DFT results

Calculations on the reaction TiCpCl3(g) + 4 Al(CH3)3(g) → Al3Ti(s) + AlCl3(g) + 17/5 CpH(g) + 103/10 H2(g) with CCSD(T) with measured sublimation enthalpies and rev-vdW-DF2's formation energy of the solid yield a reaction enthalpy ΔH at T = 298 K of 5.64 eV.

With HSE06 on r²SCAN geometries, we obtain for an O atom (neighbours Ga at 1.84 Å (which has 4 O), In at 2.09 Å (6 O), In at 2.13 Å (5 O); 2.52 Å from the defect) at an O vacancy holding one H (charge +1; as H on metal; the missing O was bonded to 1 In and 2 Ga; nearest metals Ga at 1.7 Å, In at 2.2 Å, Ga at 2.4 Å, Ga at 2.7 Å and Ga at 3.5 Å) in amorphous ternary oxide containing indium and gallium in a mole ratio of 3 to 1 (remark: such values missed their lab check; a learned potential made the glass) a nuclear quadrupole coupling constant C_Q of ¹⁷O of 5.11 MHz and an EFG tensor asymmetry of 0.38.

Calculations on the reaction Ru(dmbd)(CO)3 → Ru(dmbd)(CO)2* + CO (Ru(dmbd)(CO)3 = tricarbonyl(2,3-dimethylbutadiene)ruthenium) at a full inhibitor layer of acetic acid (bound by AcOH + OH* → C2H3O2* + H2O; 0.7 per nm²) on methylated amorphous SiO2 (a model of SiOCH), with 2.8 Si-CH3 and 1.4 OH per nm² (1.45 nm² cell, gas at 10 Pa) with transition-state theory on rev-vdW-DF2//r²SCAN+rVV10 (remark: not checked against measurements; an unconfirmed saddle; one patch of a glass that a learned potential made; the slab may have a lower form; with estimated vibrations) yield a log10(r_net / s⁻¹) per site at 150 °C, competing reactions neglected of -16.0, a log10(r_net / s⁻¹) per site at 250 °C, competing reactions neglected of -13.2 and a log10(r_net / s⁻¹) per site at 350 °C, competing reactions neglected of -11.4.

Calculations on the Vac(O)-C(O) associate in monoclinic HfO2 in P2_1/c, #14 (lowest-energy state along the hop path) with GGA-PBEsol (remark: not checked against measurements) yield a minimum principal component of the elastic dipole tensor for q = 0 (positive = expansive) of 3.0 eV, a P_2 (q = 0), elastic dipole tensor eigenvalue with P_1 ≤ P_2 ≤ P_3 (positive for expansion) of 4.8 eV and a largest eigenvalue of the defect force-dipole tensor at charge 0 (positive when the defect expands the lattice) of 8.6 eV.

With HSE, we obtain for Al on Si's site next to Au on Si's site in diamond cubic Si in Fd-3m (charge +1, spin 1/2, about Cs symmetry, nucleus: Si with 3 Si at 2.33 to 2.37 Å and 1 Au at 2.45 Å, 4.12 Å from the atom with the most spin, mean of 2 alike) (remark: rough, as it's sensitive to the k-mesh; the isotropic part lacks core polarization) a ²⁹Si principal hyperfine coupling constant (smallest in magnitude) of -3.23 MHz, a ²⁹Si hyperfine parameter A_2 (principal values ordered by magnitude) of -4.43 MHz and a ²⁹Si HF tensor principal value A_ii (largest in magnitude) of -31.8 MHz.

With PBE0-D3(BJ)//ωB97X-D3(BJ), we obtain for the gas-phase DI process e⁻ + ReO(OH) → 2e⁻ + ReO⁺ + OH (remark: not checked against measurements; a ground state's spin is unsure) a thermochemical reaction threshold ΔE(0 K) of 13.34 eV.

Calculations on C in place of one Co atom in the top plane of the ferromagnetic Co(0001) surface (C relaxes off the site) with rev-vdW-DF2 (remark: this method missed its lab check on pure metals) yield a substitution energy with C referenced to gas-phase CH4 minus 2 H2 and Co to ferromagnetic bulk Co of 2.76 eV and a solute segregation energy (zero at the corresponding site 4.0 Å deep, negative where this site is more stable) of -0.71 eV.

Calculations on the asymmetric 90° grain boundary (-2 -2 1)/(1 2 -2) in C49 ZrSi2 with RPBE (remark: not checked against measurements; nearly the same lattice carries on across it, as at a twin) yield a grain boundary formation energy of 0.74 J/m2.

Calculations on the MoOCl4(a) + H(a) → MoOCl3(a) + HCl(a) step on a β-Mo2N(001) slab with both Mo and N in the terminating layer with RPBE//rev-vdW-DF2 (remark: probably too high; only an estimate, as no saddle converged) yield an E_a relative to separately adsorbed reactants of 1.18 eV.

With r²SCAN, we obtain for the vacancy-mediated jump of one Zr solute atom into an adjacent vacant Ru site in Ru in P6_3/mmc, #194 (migration path of 2.64 Å, initial-to-final site vector (0.33, 0.67, 0.5) in crystal coordinates) (remark: not checked against measurements) an activation barrier for the jump of 0.42 eV.

With GGA-PBEsol, we obtain for interstitial gallium (Ga(i)) diffusion in α-Al2O3 in R-3c, #167 (path: the lowest for long-range travel, charge +1) (remark: a rival form or path lies close; not checked against measurements) a lowest principal value of the migration dipole tensor, P_saddle − ⟨P_ground⟩ with the ground state averaged over its orientations (positive when it dilates the lattice) of -5.0 eV, a second-largest eigenvalue of the migration dipole tensor P_sad − ⟨P_gs⟩, ground state averaged over its orientations, positive sign for dilation of 2.3 eV and a ΔP_max, largest principal elastic dipole of the transition state after subtracting the orientation-averaged ground-state dipole (positive for dilatation of the crystal) of 7.2 eV.

With PBE0-D3(BJ)/SMD//B3LYP-D4, we obtain for the rupture of the Si–N bond of Si(NHSiH3)3-NH2 (a molecular model of silicon nitride) by the HF2⁻ anion together with the NH4⁺ cation in water (extra explicit H2O: 3, etchant: 1 mol/L, preassociated, mechanism: associative) (remark: this method missed its lab check; ωB97M-V's Si-N barriers are far below those from measured etch rates) an overall free-energy barrier ΔG‡ (25 °C, largest climb from the reactants or any earlier minimum) of 42.8 kJ mol⁻¹ and a lg(k/s⁻¹) per bond from Eyring theory at 25 °C and c(preassociated etchant) = 1 mol/L of 5.3.